DFT results

* amorphous InGaZnO4 of low density (5.53 g/cm³), O atom (bonded to 3 In and 1 Ga; 3.15 Å from the defect) at an O vacancy holding one H (charge +1; as H on metal; the missing O was bonded to 2 In and 1 Zn; nearest metals In at 2.1 Å, In at 2.1 Å, Zn at 2.7 Å, Zn at 3.6 Å and Zn at 3.6 Å): DFT-r2SCAN (remark: such values missed their lab check; a learned potential made the glass) nuclear quadrupole coupling constant C_Q of ¹⁷O -2.46 MHz, η (EFG) 0.19
* free pair of neutral iron and iodine atoms, lowest-lying electronic state obtained: scalar-relativistic r2SCAN E(next) − E(lowest) for the electron configurations found at R = 1.4 Å 0.78 eV, E(next) − E(lowest) for the electron configurations found at R = 1.5 Å 0.85 eV, E(next) − E(lowest) for the electron configurations found at R = 1.6 Å 0.74 eV, E(next) − E(lowest) for the electron configurations found at R = 1.8 Å 0.49 eV, E(next) − E(lowest) for the electron configurations found at R = 2 Å 0.35 eV, E(next) − E(lowest) for the electron configurations found at R = 2.2 Å 0.27 eV
* B impurity at the Sigma 3 (112) symmetric tilt boundary about [1-10] in bcc Mo, 0.73 nm² per solute atom: DFT-r2SCAN (remark: only its sign was checked against measurements) Rice-Wang embrittlement energy per solute atom, signed negative for embrittlers and positive for cohesion enhancers, solute at its lowest-energy site on either fracture surface -0.96 eV, areal change in separation energy caused by the solute, for the most favorable site on either fracture surface -0.21 J/m^2
* zinc-blende GaAs (F-43m), K on Ga's site: DFT-r2SCAN potassium Bader net charge at a total defect charge of 0 0.72 e, potassium Bader net charge at a total defect charge of -1 0.71 e, potassium Bader net charge at a total defect charge of -2 0.70 e
* a free-standing (110) film of 8 cation layers cut from polar orthorhombic (Pca21) ZrO2, polar axis c, with 3 HCl taken up on each face per 37 Å² cell: one-shot HSE06 on r2SCAN+rVV10 orbitals and geometries (remark: not checked against measurements; sensitive to the arrangement of H) ΔIP vs. bare film (bulk VBM reference, mean of both surfaces) 2.56 eV
* gaseous NiCl2(OMe2)⁺, doublet, cation of: dichloro(dimethyl ether)nickel: ωB97X-D3(BJ) (remark: a ground state's spin is unsure) ZPE 2.309 eV
* gaseous NbBr5⁺, doublet, rearranged, cation of: niobium pentabromide: ωB97X-D3(BJ) ZPE 0.134 eV, lowest vibrational frequency in the harmonic approximation 2 cm^-1, max. harmonic vib. freq. 384 cm^-1
* NbC (niobium carbide) (#225), Cu_i defect: DFT-r2SCAN (remark: not checked against measurements) impurity formation energy of Cu with μ_Cu = E_bulk(Cu) 5.37 eV
* gas-phase reaction Sn(nPr)4 → SnH(nPr)3 + propene: transition-state theory on ωB97M-V//PBE0-D3(BJ) (remark: not checked against measurements) decadic logarithm of k∞ in s⁻¹ at a temperature of 200 °C -19.9, decadic logarithm of k∞ in s⁻¹ at a temperature of 300 °C -13.9, decadic logarithm of k∞ in s⁻¹ at a temperature of 400 °C -9.7
* gas-phase reaction CrCp2 + H2O → CrCp(OH) + CpH: ωB97M-V//PBE0-D3(BJ) (remark: not checked against measurements; unsure, as CCSD(T) disagrees; a ground state's spin is unsure; the products need a change of spin; the barrier from the reactants' complex may be much higher) single-step enthalpy of the transition state relative to separated reactants at 298 K 139.4 kJ/mol, one-step Gibbs activation energy at 298 K and 1 bar with respect to the free reactants 185 kJ/mol, one-step Gibbs activation energy at 500 K and 1 bar with respect to the free reactants 215 kJ/mol, one-step Gibbs activation energy at 700 K and 1 bar with respect to the free reactants 245 kJ/mol
* free pair of neutral lutetium and bismuth atoms, lowest electronic state found, head-on collision, vs. center-of-mass energy: scalar-relativistic r2SCAN (remark: not checked against measurements) minimum approach distance at an energy of 300 eV 1.028 Å, minimum approach distance at an energy of 1000 eV 0.780 Å, minimum approach distance at an energy of 3000 eV 0.589 Å
* reaction Sb(SH)(g) + e⁻ → Sb⁺(g) + SH⁻(g) + e⁻: ωB97M-V//ωB97X-D3(BJ) (remark: not checked against measurements; an atom's spin-orbit lowering may be too small) thermodynamic threshold energy at 0 K 8.71 eV